Calculations on Al-V co-doped m-HfO$_2$ (P21/c), 6.25 cat% Al and 6.25 cat% V (stress-free, Hf$_{28}$Al$_2$V$_2$O$_{64}$ SQS supercell, one configuration) with r²SCAN (remark: not checked against measurements) yield a computed band-gap energy (counting any defect levels) of 2.16 eV.

Calculations on Zr2PdSb3 (space group P-4m2) (r2SCAN structure) with PBEsol yield an areal ballistic conductance for transport normal to the (001) plane of 0.184 ×10¹⁵ S/m², an areal ballistic conductance for transport normal to the (100) plane of 0.483 ×10¹⁵ S/m², an areal ballistic conductance for transport normal to the (110) plane of 0.418 ×10¹⁵ S/m², an areal ballistic conductance for transport normal to the (101) plane of 0.449 ×10¹⁵ S/m² and an areal ballistic conductance for transport normal to the (111) plane of 0.406 ×10¹⁵ S/m².

With PBEsol ΔSCF on r2SCAN+rVV10 geometries, we obtain for an O atom (bonded to H and C, and to Al of the surface) of intact adsorbed MeOH on uncovered (111) face of aluminum (surface concentration Γ = 0.91 nm⁻²) (remark: not checked against measurements) a core-level O 1s binding-energy shift (relative to O bonded to H and C in gaseous MeOH, after adding the adsorbate-free surface's work function) of -0.97 eV.

With G₀W₀@r2SCAN + r2SCAN relaxation energies, we obtain for As on the Y site in YAG garnet (remark: a charge may not be stable; the host's gap may be too narrow; not converged with the cell's size; not checked against measurements) a (2+/+) double donor level above the valence band of 2.02 eV and a (+/0) donor level above the valence band of 1.91 eV.

Calculations on a Ga atom (bonded to 4 O; 3.97 Å from the defect) at an O vacancy holding two H (charge 0; as two H on metals; the missing O was bonded to 2 In and 2 Zn; nearest metals Zn at 2.1 Å, In at 2.2 Å, Zn at 2.6 Å, In at 3.2 Å and Ga at 3.4 Å) in reduced-density amorphous InGaZnO$_4$ (ρ = 5.24 g cm⁻³) with LAK on r2SCAN geometries (remark: such values missed their lab check; a learned potential made the glass; includes a lasting rearrangement of the glass) yield a quadrupole interaction constant C_Q of the ⁷¹Ga nucleus of 20.1 MHz.

With PBEsol, we obtain for the band of the umbrella of CH3 bonded to C (one mode per cell) at the reacting site after the step O-H* + Si(nPr)(OMe)3 → O-Si(nPr)(OMe)2* + MeOH on SiO$_2$(101) (α-cristobalite, 4.9 single silanols/nm²) (A$_{cell}$ = 1.6 nm²) (remark: not checked against measurements; the product may have lower forms; rough, from few k-points) a per-cell infrared absorption intensity summed over x and y in the surface plane of 10 km/mol.

Calculations on atomic H_ads on the (111) face of copper (Cu) (space group Fm-3m) (H* in the middle of the terrace (CN = 2 to terrace Cu), one adsorbate per 7.6 Å step length, non-reconstructed (332) vicinal slab, 11.7 Å terraces, close-packed B-step with a triangular microfacet) with PBEsol yield a height h above the ideal (unrelaxed) terrace of 1.05 angstrom and a minimum H-Cu distance of 1.65 angstrom.

With ωB97M-V//ωB97X-D3(BJ), we obtain for gaseous IrOF3 (name: trifluorooxoiridium) (remark: not checked against measurements) an ionisation energy (vertical) of 11.93 eV, an adiabatic ionization energy of 11.46 eV and an electron affinity at the fixed neutral geometry of 3.46 eV.

Calculations on an O atom (bonded to 1 In, 1 Ga and 1 Zn; 3.44 Å from the defect) at an O vacancy holding one H (charge -1; as H on metal; the missing O was bonded to 1 In, 1 Ga and 1 Zn; nearest metals Ga at 2.1 Å, Zn at 2.3 Å, Zn at 3.1 Å, In at 3.4 Å and Zn at 3.5 Å) in In-Ga-Zn oxide (amorphous, 1:3:6 metal atomic ratio) with r²SCAN (remark: such values missed their lab check; a learned potential made the glass; it may ionize in a larger cell; metals trap two of the electrons, and in HSE06 such forms are almost never as stable as charge +1) yield a ¹⁷O NMR quadrupolar coupling parameter C_Q of 5.34 MHz and an electric field gradient asymmetry parameter of 0.40.

Calculations on the reaction C3H9Si* + H2 → C3H10Si + H* at a full inhibitor layer of (dimethylamino)trimethylsilane (bound by SiMe3(NMe2) + H* → SiC3H9* + C2H7N; 2.7 per nm²) on amorphous Al2O3 with 7.2 OH per nm² (1.11 nm² cell) with optB88-vdW//r2SCAN+rVV10 (remark: r2SCAN+rVV10 missed its lab check on layers' densities and losses; one patch of a glass that a learned potential made; the slab has a lower form) yield an activation barrier from the adsorbed state of 2.48 eV, an E$_{TS}$ relative to the separated reactants of 2.31 eV, an E(adsorbed products) − E(separated reactants) of 1.09 eV, a ΔE$_{rxn}$ (separated reactants → separated products) of 1.76 eV, an E(separated products) − E(separated reactants), with the surface annealed of 1.59 eV and a product desorption energy of 0.67 eV.

Calculations on (cyclopentadienyl)tris(dimethylamido)hafnium adsorbed on a full inhibitor layer of pivalic acid (bound by tBuCOOH + OH* → C5H9O2* + H2O; 3.3 per nm²) on non-crystalline HfO$_2$ with 6.7 surface OH groups per square nanometer (at a gas pressure of 10 Pa, in a 1.19 nm² simulation cell) with transition-state theory on optB88-vdW//r2SCAN+rVV10 (remark: not checked against measurements; one patch of a glass that a learned potential made; with estimated vibrations) yield a log10(θ) at adsorption-desorption equilibrium for the intact molecule, 250 °C, reactions ignored of -7.1.

With r²SCAN, we obtain for an O atom (bonded to 1 In, 1 Ga and 1 Zn; 1.77 Å from the defect) at an O vacancy (charge +2; the missing O was bonded to 2 Ga and 1 Zn; nearest metals Zn at 2.1 Å, Ga at 2.3 Å, Ga at 2.8 Å, Zn at 3.1 Å and In at 3.1 Å) in In-Ga-Zn oxide (amorphous, 2:1:2 metal atomic ratio) (remark: such values missed their lab check; a learned potential made the glass) a ¹⁷O NMR quadrupolar coupling parameter C_Q of 5.29 MHz and an electric field gradient asymmetry parameter of 0.50.

With B2GP-PLYP-D3(BJ)//ωB97X-D3(BJ), we obtain for the gas-phase dissociative electron attachment e⁻ + Ga(CH2SiMe3)Cl2 → Ga(CH2SiMe3)Cl + Cl⁻ (remark: not checked against measurements) a thermochemical threshold at 0 K of 0.84 eV.

Calculations on gaseous CoBr(CO)⁻ (doublet, anion of: bromo(carbonyl)cobalt) with ωB97X-D3(BJ) yield an energy of zero-point vibrations of 0.241 eV, a lowest vibrational frequency in the harmonic approximation of 78 cm-1 and a maximum harmonic wavenumber ν̃_max of 1961 cm-1.

Calculations on the gas-phase reaction [BH2Me]2 → 2 BH2Me with CCSD(T)//PBE0-D3(BJ) (remark: not checked against measurements) yield a ΔH_298K of dissociation of 132.4 kJ/mol.

With LDA, we obtain for Y-doped polar orthorhombic ZrO$_2$ (Pca2₁) with Y on 6.25% of cation sites and charge-compensating vacancies on 1.56% of O sites ((001) thin film under -2% biaxial strain, one quasirandom Zr$_{30}$Y$_2$O$_{63}$ supercell) (remark: not checked against measurements) a mean static relative permittivity at constant strain of 24.4, a static dielectric constant perpendicular to the film plane at constant strain of 28.8, a mean electronic dielectric constant of 5.41, a low-frequency dielectric constant along [100], the long axis, at constant strain of 19.9, a constant-strain static dielectric constant, b-axis component of 24.4 and a clamped static relative permittivity along the polar axis c of 28.8.

With r2SCAN with HSE06 band edges, we obtain for Fe in an interstitial position in zincblende aluminum arsenide (best-case growth conditions for incorporation, μ_Fe = 0 eV with the elemental standard state as zero) (remark: a lower state may be missing; not checked against measurements) an E$_f$(q = +2, E$_F$ = E$_{VBM}$) of 0.71 eV, an E$_f$(q = +1, E$_F$ = E$_{VBM}$) of 1.08 eV, an E$_f$(q = 0, E$_F$ = E$_{VBM}$) of 2.41 eV, an E$_f$(q = -1, E$_F$ = E$_{VBM}$) of 4.85 eV, an E$_f$(q = -2, E$_F$ = E$_{VBM}$) of 7.47 eV and a defect formation energy with E$_F$ halfway between the VBM and CBM of 2.12 eV.

With HISS, we obtain for the SiO$_2$/4H-SiC(11-20) interface with one nearby C atom replaced by Si (0.3 Å into the 4H-SiC from interface 2, at a site bonded to 1 O + 3 Si) (remark: one site in one model; one charge is only metastable; includes a wider rearrangement of the stack; its depth differs with its charge; the same calculation in HSE06 missed its lab check) a (0/-1) charge transition level above the VBM of 4H-SiC of 4.49 eV.

With a collision-limit estimate on r2SCAN-D4//PBE0-D3(BJ), we obtain for the gas-phase reaction Ca(iPr-amd)2 → Ca(iPr-amd) + iPr-amd (iPr-amd: N,N'-diisopropylacetamidinato) (remark: not checked against measurements) a maximum possible log10 k∞ at 200 °C, k∞ in s⁻¹ of -24.5, a maximum possible log10 k∞ at 300 °C, k∞ in s⁻¹ of -16.6 and a maximum possible log10 k∞ at 400 °C, k∞ in s⁻¹ of -11.0.

Calculations on WAlB (space group Cmcm) (r2SCAN structure, axes c < a < b) with r²SCAN yield an areal ballistic conductance for transport normal to the (111) plane of 0.377 ×10¹⁵ S/m².

Calculations on magnesium oxide (MgO) (space group Fm-3m) (pure shear stress on the (111) plane in the [11-2] direction) with r²SCAN (remark: past the first instability in r2SCAN) yield a lowest phonon frequency at 21% shear strain (small-supercell wavevectors, translational modes excluded, negative if imaginary) of -1.91 THz and a lowest phonon frequency at 35% shear strain (small-supercell wavevectors, translational modes excluded, negative if imaginary) of -9.10 THz.

Calculations on an In atom (bonded to 5 O at 2.07 to 2.33 Å) in In-Ga-Zn oxide (amorphous, 4:1:1 metal atomic ratio) (pristine structure from quench run 2) with r2SCAN with semicore states (remark: such values missed their lab check, which had only other elements; a learned potential made the glass) yield a C_Q(¹¹⁵In) of -299 MHz.

With B2GP-PLYP-D3(BJ)//ωB97X-D3(BJ), we obtain for the gas-phase dissociation SiF3(dmp) → SiF2(dmp) + F (dmp: 3-dimethylaminopropyl) (remark: not checked against measurements) a 0 K bond dissociation energy of 6.80 eV.

With DD-r2SCAN, we obtain for a defect pair of Ca on the Ga site and a N vacancy in α-gallium nitride (total magnetic moment 0 μB for q = +2 and 1 μB for q = +1) (remark: such values missed their lab check) a vertical emission energy for radiative electron capture at charge state +2 of 1.68 eV, an E$_{abs}$ for electron photoemission to the conduction band from q = +1 (vertical) of 3.44 eV, a vertical emission energy for radiative hole capture at charge state +1 of 0.25 eV and an optical ionization energy (vertical) for hole detrapping from charge +2 of 2.01 eV.